Simulation summary

fluorinated anatase TiO2(101), with 5.2 terminal F and 5.2 bridging F per nm², after adsorbing 3.4 HF per nm², 1.16 nm² cell | r2SCAN+rVV10 (remark: a rebuilt layer, which a real surface needn't reach) | E_VBM − E_vac for the upper half of the slab: -9.44 eV | lowest empty level of the top half of the slab, measured from vacuum: -6.60 eV